DFT results

CsPbBrCl2 perovskite (P4/mmm, no. 123); PBEsol; hole mass (harmonic mean over directions) 0.154 m_e; shear modulus (Hill average) 9.65 GPa; Young's modulus (Hill average) 25.55 GPa; highest zone-centre vibration of the computed cell 124.1 cm⁻¹; Poisson's ratio (Hill average) 0.324; longitudinal speed of sound in a polycrystal 2.904 km/s
cubic ordered Sn0.75Si0.25C (P-43m, no. 215); PBEsol; hole mass (harmonic mean over directions) 0.496 m_e; shear modulus (Hill average) 101.9 GPa; Young's modulus (Hill average) 250.5 GPa; highest zone-centre vibration of the computed cell 691.4 cm⁻¹; energy of mixing from SiC and SnC in the F-43m structure 61.16 meV/atom; Poisson's ratio (Hill average) 0.229
LiBaPdH3 (P63/mmc); PBEsol; hole mass (harmonic mean over directions) 0.471 m_e; shear modulus (Hill average) 19.64 GPa; Young's modulus (Hill average) 51.30 GPa; elastic constant C11 83.29 GPa; elastic constant C12 38.08 GPa; elastic constant C13 8.52 GPa
Ga3B3As5N (P31m); PBEsol; hole mass (harmonic mean over directions) 0.274 m_e; shear modulus (Hill average) 76.09 GPa; Young's modulus (Hill average) 185.3 GPa; highest zone-centre vibration of the computed cell 862.7 cm⁻¹; energy of mixing from GaBN2 and GaBAs2 in the P3m1 structure -34.52 meV/atom; Poisson's ratio (Hill average) 0.217
α-GeSe (Pnma), sheet, 1 layer; rev-vdW-DF2 (remark: doubtful); hole mass (harmonic mean over directions) 0.196 m_e
rhombohedral Co1 Fe1 O6 Sc2 (R3, no. 146); PBEsol (remark: doubtful); hole mass (harmonic mean over directions) 3.323 m_e
monoclinic Al4 Ga1 N6 Y1 (C2, no. 5); PBE; hole mass (harmonic mean over directions) 0.558 m_e
rhombohedral Ga2 S4 Zn1 (R-3m, no. 166), sheet, 2-layer; r2SCAN+D3(BJ); hole mass (harmonic mean over directions) 0.602 m_e
rhombohedral In1 O3 Sc1 (R-3, no. 148); r2SCAN+rVV10; hole mass (harmonic mean over directions) 1.836 m_e; shear modulus (Hill average) 77.96 GPa; Young's modulus (Hill average) 205.4 GPa; elastic constant C11 318.7 GPa; elastic constant C12 164.3 GPa
2H-WTe2 (P63/mmc, no. 194), sheet, 2-layer; r2SCAN+rVV10; hole mass (harmonic mean over directions) 0.388 m_e
MgZnF4 (Cmmm); PBE (remark: doubtful); hole mass (harmonic mean over directions) 2.829 m_e
orthorhombic Br3 Cl3 Cs2 Sn1 (Fmm2, no. 42); PBEsol (remark: doubtful); hole mass (harmonic mean over directions) 1.049 m_e
monoclinic Al6 As3 N1 P2 (Cm, no. 8); r2SCAN+D3(BJ); hole mass (harmonic mean over directions) 0.402 m_e
rhombohedral Cd1 N2 Zr1 (R-3m, no. 166); PBEsol (remark: doubtful); hole mass (harmonic mean over directions) 0.595 m_e
hexagonal Ga1 S1 (P63mc, no. 186), sheet, 2-layer; MS2 (remark: doubtful); hole mass (harmonic mean over directions) 4.858 m_e
Al4PAs2Sb (P-42m); r²SCAN; hole mass (harmonic mean over directions) 0.260 m_e; shear modulus (Hill average) 42.50 GPa; Young's modulus (Hill average) 106.7 GPa; elastic constant C11 111.7 GPa; elastic constant C12 52.90 GPa; elastic constant C13 53.06 GPa
orthorhombic S1 Se1 Sn1 (Pmn21, no. 31), sheet, thickness 1 layer; PBE+D3(BJ); hole mass (harmonic mean over directions) 0.495 m_e
monoclinic Ge5 Pb1 Se6 Sn2 Te2 (Cm, no. 8); r2SCAN+rVV10; hole mass (harmonic mean over directions) 0.537 m_e
Mg3Zn2CdO6 (Pm); r²SCAN (remark: doubtful); hole mass (harmonic mean over directions) 0.972 m_e
monoclinic Cd1 O7 V2 Zn1 (C2, no. 5); PBE (remark: doubtful); hole mass (harmonic mean over directions) 3.081 m_e
RuAsP (Pmn21); LDA; hole mass (harmonic mean over directions) 0.888 m_e
triclinic As1 Ga6 P3 Sb2 (P1, no. 1); PBEsol+D3; hole mass (harmonic mean over directions) 0.106 m_e; energy of mixing from Ga3As2Sb and Ga3P2Sb in the Imm2 structure 1.587 meV/atom
rhombohedral Al1 O3 Sc1 (R3c, no. 161); r2SCAN+rVV10; hole mass (harmonic mean over directions) 1.099 m_e; shear modulus (Hill average) 111.0 GPa; Young's modulus (Hill average) 280.5 GPa; highest zone-centre vibration of the computed cell 727.0 cm⁻¹; energy of mixing from Sc2O3 and Al2O3 in the R-3c structure 31.49 meV/atom; Poisson's ratio (Hill average) 0.264 [measured: Al1 O3 Sc1 (perovskite, Pnma): shear modulus 140 GPa (isotropic aggregate)]
monoclinic Ge1 O12 Si4 Sn1 (C2, no. 5); PBE+D3 (remark: doubtful); hole mass (harmonic mean over directions) 3.155 m_e